First-principles data

| crystal | space group | functional | ΔE_mix vs. F-43m MgSe and F-43m HgSe [meV/atom] |
|---|---|---|---|
| MgHg3Se4 | P-43m | TM | 9.521 |